Computed values

reaction Si2H6* → SiH3SiH2* + H* on Si-terminated PtSi(011) (axes b < a < c) precovered with 3.8 CH3 per nm², simulation cell of 1.58 nm² in the surface plane; harmonic transition-state theory on rev-vdW-DF2 (remark: this method missed its lab check on clean surfaces' barriers; any barrier to entering the layer is left out); common logarithm of the reaction probability per surface collision from the gas phase at 300 °C, layer blocking not included -1.7
reaction Rh(EtCp)(cod)* → Rh(cyclo[C(CHCH3)CHCHCHCH])(cod)* + H* on Rh(111) precovered with 7.6 O per nm², 1.57 nm² cell, cod: 1,5-cyclooctadiene; harmonic transition-state theory on rev-vdW-DF2 (remark: this method missed its lab check on clean surfaces' barriers; the layer has a lower arrangement that the search missed; the layer rearranges into a higher form than its reference, and a lower one may exist; the search may have missed a lower arrangement of the layer; any barrier to entering the layer is left out; may be too fast, as any rise to the separated fragments isn't counted); common logarithm of the reaction probability per surface collision from the gas phase at 300 °C, layer blocking not included -0.2
reaction SiH2Cl2* → SiH2Cl* + Cl* on Si-terminated CoSi2(111) precovered with 2.7 Me-amd per nm², 1.49 nm² cell, Me-amd: N,N'-dimethylacetamidinate; harmonic transition-state theory on r²SCAN+rVV10//rev-vdW-DF2 (remark: the same calculation in rev-vdW-DF2 missed its lab check on clean surfaces' barriers; the layer has a lower arrangement that the search missed; the barrier may be too low, as DFT didn't follow the whole path; any barrier to entering the layer is left out); common logarithm of the reaction probability per surface collision from the gas phase at 300 °C, layer blocking not included -0.8
the reaction Ru(EtCp)(dmpd)* → Ru(dmpd)* + (EtCp)* on Ru(10-15) precovered with 5.9 O per nm², 1.69 nm² cell, dmpd: 2,4-dimethylpentadienyl; harmonic transition-state theory on RPBE//rev-vdW-DF2 (remark: the barrier may be far too high, as the path may not begin at the reactant's lowest pose; the layer rearranges into a higher form than its reference, and a lower one may exist; the search may have missed a lower arrangement of the layer; may be too fast, as any rise to the separated fragments isn't counted); common logarithm of the reaction probability per surface collision from the gas phase at 300 °C, layer blocking not included -21.1
reaction AlH3(N(CH3)3)* → AlH2(N(CH3)3)* + H* on Al-terminated Al3Ta(110) precovered with 5.7 I per nm², simulation cell of 1.4 nm² in the surface plane; harmonic transition-state theory on RPBE//rev-vdW-DF2 (remark: the layer rearranges into a higher form than its reference, and a lower one may exist; any barrier to entering the layer is left out; may be too fast, as any rise to the separated fragments isn't counted); common logarithm of the reaction probability per surface collision from the gas phase at 300 °C, layer blocking not included -6.3
loss of one O atom from adsorbed MoOCl₃ to the Mo(110) surface, leaving MoCl₃* and O*, at an aluminum precoverage of 14.3 atoms per nm², simulation cell of 1.12 nm² in the surface plane; harmonic transition-state theory on RPBE//rev-vdW-DF2 (remark: may be too fast, as any rise to the separated fragments isn't counted; further bonds break past the saddle); log10 of the reactive sticking coefficient at 300 °C 0.0
reaction Co(Me-amd)2* → Co(CH3NC(CH3)NCH2)(Me-amd)* + H* on Co/Si-terminated CoSi(100) precovered with 2.6 N(CH3)2 per nm², 1.56 nm² cell, Me-amd: N,N'-dimethylacetamidinate; harmonic transition-state theory on RPBE//rev-vdW-DF2 (remark: may be too fast, as any rise to the separated fragments isn't counted); common logarithm of the reaction probability per surface collision from the gas phase at 300 °C, layer blocking not included -29.8
reaction Ir(EtCp)(cod)* → Ir(cod)* + (EtCp)* on Ir(211) precovered with 7.7 CO per nm², 1.82 nm² cell, cod: 1,5-cyclooctadiene; harmonic transition-state theory on optB88-vdW//rev-vdW-DF2 (remark: the same calculation in rev-vdW-DF2 missed its lab check on clean surfaces' barriers; any barrier to entering the layer is left out; DFT didn't follow the whole path; may be too fast, as any rise to the separated fragments isn't counted); common logarithm of the reaction probability per surface collision from the gas phase at 300 °C, layer blocking not included 0.0
dissociation step AlH(CH₃)₂(ad) → AlH(CH₃)(ad) + CH₃(ad) on Al/Ir-terminated IrAl(110) precovered with 15.6 × 10¹⁴ Ir atoms/cm², simulation cell of 1.02 nm² in the surface plane; harmonic transition-state theory on rev-vdW-DF2 (remark: this method missed its lab check on clean surfaces' barriers; further bonds break past the saddle); log10 of the reactive sticking coefficient at 300 °C 0.0
the reaction Si2H6* → SiH3SiH2* + H* on Si-terminated C54-TiSi2(111) precovered with 15.4 F per nm², 1.36 nm² cell; harmonic transition-state theory on optB88-vdW//rev-vdW-DF2 (remark: the same calculation in rev-vdW-DF2 missed its lab check on clean surfaces' barriers; the layer has a lower arrangement that the search missed; the surface itself rearranges; counts from the reactant's rearranged layer; the top may be too high, as its layer is in a higher form than the reactant's; may include a further rebuilding of the surface); common logarithm of the reaction probability per surface collision from the gas phase at 300 °C, layer blocking not included -14.4
the reaction Al(CH3)3* → Al(CH3)2* + CH3* on Al/Sc-terminated Al3Sc(111) precovered with 2.5 (MeCp) per nm², 2.03 nm² cell; harmonic transition-state theory on RPBE//rev-vdW-DF2 (remark: the surface itself rearranges; the layer rearranges into a higher form than its reference, and a lower one may exist; may include a further rebuilding of the surface; any barrier to entering the layer is left out); common logarithm of the reaction probability per surface collision from the gas phase at 300 °C, layer blocking not included -20.5
reaction Ni(CH2CHCH2)(Cp)* → Ni(CH2CHCH2)* + (Cp)* on Al/Ni-terminated NiAl(110) precovered with 3.0 (Cp) per nm², simulation cell of 1.64 nm² in the surface plane; harmonic transition-state theory on RPBE//rev-vdW-DF2 (remark: the barrier may be too high, as the path starts above the reactants' lowest state; DFT didn't follow the whole path; may be too fast, as any rise to the separated fragments isn't counted); common logarithm of the reaction probability per surface collision from the gas phase at 300 °C, layer blocking not included -36.2
SiHCl₃(a) → SiHCl₂(a) + Cl(a) on Si-terminated TaSi₂(101̄2) predosed to a coverage of 7.9 Br atoms/nm², simulation cell of 1.53 nm² in the surface plane; harmonic transition-state theory on r²SCAN+rVV10//rev-vdW-DF2 (remark: the same calculation in rev-vdW-DF2 missed its lab check on clean surfaces' barriers; the layer has a lower arrangement that the search missed; the surface itself rearranges; the layer rearranges into a higher form than its reference, and a lower one may exist; may include a further rebuilding of the surface; only an estimate, as no saddle converged); common logarithm of the reaction probability per surface collision from the gas phase at 300 °C, layer blocking not included -25.4
reaction MoH2Cp2* → MoH2(cyclo[CCHCHCHCH])(Cp)* + H* on Si-terminated tetragonal MoSi2(112) precovered with 3.6 N(CH3)2 per nm², simulation cell of 1.65 nm² in the surface plane; harmonic transition-state theory on RPBE//rev-vdW-DF2 (remark: may be too fast, as any rise to the separated fragments isn't counted); common logarithm of the reaction probability per surface collision from the gas phase at 300 °C, layer blocking not included -41.4
reaction Si2Cl6* → 2 SiCl3* on Si-terminated IrSi(011) (axes b < a < c) precovered with 19.1 Ir per nm², simulation cell of 1.57 nm² in the surface plane; harmonic transition-state theory on optB88-vdW//rev-vdW-DF2 (remark: the same calculation in rev-vdW-DF2 missed its lab check on clean surfaces' barriers; DFT didn't follow the whole path; the saddle is mainly another motion than the bond's breaking; may be too fast, as any rise to the separated fragments isn't counted); log10 of the reactive sticking coefficient at 300 °C -2.8
reaction Si₃H₈* → SiH₃SiHSiH₃* + H* on Si-terminated NbSi₂(101̄2) precovered with 7.8 CH₃ per nm², simulation cell of 1.53 nm² in the surface plane; harmonic transition-state theory on optB88-vdW//rev-vdW-DF2 (remark: the same calculation in rev-vdW-DF2 missed its lab check on clean surfaces' barriers; the barrier may be too high, as the path starts above the reactants' lowest state; the surface itself rearranges; the layer rearranges into a higher form than its reference, and a lower one may exist; may include a further rebuilding of the surface); common logarithm of the reaction probability per surface collision from the gas phase at 300 °C, layer blocking not included -14.7
reaction AlI3* → AlI2* + I* on Al-terminated θ-CuAl2(001) precovered with 3.8 (Cp) per nm², simulation cell of 1.83 nm² in the surface plane; harmonic transition-state theory on RPBE//rev-vdW-DF2 (remark: the search may have missed a lower arrangement of the layer; no saddle, and the path may rise further; may be too fast, as any rise to the separated fragments isn't counted); common logarithm of the reaction probability per surface collision from the gas phase at 300 °C, layer blocking not included -23.9
MoBr₄(a) → MoBr₃(a) + Br(a) on Si-terminated Mo₃Si(110) predosed to a coverage of 5.9 I atoms/nm², simulation cell of 1.35 nm² in the surface plane; harmonic transition-state theory on optB88-vdW//rev-vdW-DF2 (remark: the same calculation in rev-vdW-DF2 missed its lab check on clean surfaces' barriers; any barrier to entering the layer is left out; may be too fast, as any rise to the separated fragments isn't counted); common logarithm of the reaction probability per surface collision from the gas phase at 300 °C, layer blocking not included -6.6
reaction SiH₃CH₃* → CH₃* + SiH₃* on Si-terminated tetragonal WSi₂(112) precovered with 8.0 Cl per nm², simulation cell of 1.24 nm² in the surface plane; harmonic transition-state theory on RPBE//rev-vdW-DF2 (remark: the layer has a lower arrangement that the search missed; the surface itself rearranges; counts from the reactant's rearranged layer; the top may be too high, as its layer is in a higher form than the reactant's; may include a further rebuilding of the surface; only an estimate, as no saddle converged); common logarithm of the reaction probability per surface collision from the gas phase at 300 °C, layer blocking not included -43.6
Ru(CO)₅* → Ru(CO)₄* + CO* on Ru-precovered, Al-terminated RuAl(100) (22.3 Ru/nm²), simulation cell of 1.61 nm² in the surface plane; harmonic transition-state theory on rev-vdW-DF2 (remark: this method missed its lab check on clean surfaces' barriers; the program warned about an electronic state; the search may have missed a lower arrangement of the layer; no saddle was found on the path; may be too fast, as any rise to the separated fragments isn't counted); log10 of the reactive sticking coefficient at 300 °C 0.0
Si₃H₈* → SiH₃SiH₂SiH₂* + H* on Ru/Si-terminated CsCl-type RuSi(110) with 14.4 Si/nm² preadsorbed, simulation cell of 0.97 nm² in the surface plane; harmonic transition-state theory on RPBE//rev-vdW-DF2; log10 of the reactive sticking coefficient at 300 °C -13.8
reaction Ti(CH3)Cl3* → Ti(CH2)Cl3* + H* on Al-terminated γ-TiAl(110) precovered with 3.7 CH3CH(CH2)CH3 per nm², simulation cell of 1.37 nm² in the surface plane; harmonic transition-state theory on RPBE//rev-vdW-DF2 (remark: the barrier may be too high, as the path starts above the reactants' lowest state; the surface itself rearranges; the layer rearranges into a higher form than its reference, and a lower one may exist; may include a further rebuilding of the surface; any barrier to entering the layer is left out; may be too fast, as any rise to the separated fragments isn't counted); common logarithm of the reaction probability per surface collision from the gas phase at 300 °C, layer blocking not included -28.1
elementary step SiH₃CH₃(ads) → SiH₂CH₃(ads) + H(ads) on NiSi(111) terminated by both Ni and Si, at a 1-dimethylamino-2-propoxide precoverage of 1.9 nm⁻², 1.54 nm² cell, dmap: 1-dimethylamino-2-propoxide; harmonic transition-state theory on r²SCAN+rVV10//rev-vdW-DF2 (remark: the same calculation in rev-vdW-DF2 missed its lab check on clean surfaces' barriers; the layer has a lower arrangement that the search missed; the saddle has no imaginary mode on a rigid slab; the barrier may be too low, as DFT didn't follow the whole path; any barrier to entering the layer is left out); common logarithm of the reaction probability per surface collision from the gas phase at 300 °C, layer blocking not included -0.7